Simulation summary

ZnSc3O [Pm-3m], v_O[0] center, vs. pure elements, 40 atoms/cell by r²SCAN+rVV10 -> ΔEf 7.63 eV
GaIn5PSb5 [Cm], v_Sb[0] center (site 2 of 5), vs. pure elements, 36 atoms/cell by PBEsol (remark: doubtful) -> ΔEf 1.86 eV
TaMoCuAl8 [Cm], neutral Al vacancy (next to 8 Al, 2 Cu and 2 Ta), 33-atom cell, from the pure elements by LDA (remark: doubtful: it includes the strain energy of another functional's geometry) -> ΔEf 1.84 eV
TiZr3O [Pm-3m], v_Ti[0] center, vs. pure elements, 35 atoms/cell by r2SCAN -> ΔEf 2.58 eV
HfPo [P6_3/mmc], v_Hf[0] center, Hf-rich environment, 36 atoms per supercell by optB88-vdW (remark: doubtful: it includes the strain energy of another functional's geometry) -> ΔEf -3.74 eV
Pt8Y3Ca [P3m1], v_Y[0] center (next to 12 Pt and 4 Y), vs. pure elements, 36 atoms/cell by PBEsol -> ΔEf 2.77 eV
Pt8Hf [I4/mmm], v_Pt[0] center (next to 1 Hf and 11 Pt), Pt-rich environment, 27 atoms per supercell by r²SCAN-L (remark: doubtful: it includes the strain energy of another functional's geometry) -> ΔEf 1.15 eV
MoNb5C3N3 [P3m1], v_N[0] center (site 1 of 3), vs. pure elements, 48 atoms/cell by PBEsol -> ΔEf 2.44 eV